Within r²SCAN, zirconium incorporated on the tantalum sublattice in Ti$_{3}$TaIn$_{2}$C$_{2}$ (space group P3m1, no. 156) (1 in 4) is found to have a substitutional energy of -0.36 eV.
The (10-10) surface of D019 Fe3Ga (space group P63/mmc) (8.8 Å film) was studied in r²SCAN, where its work function Φ equals 4.69 eV.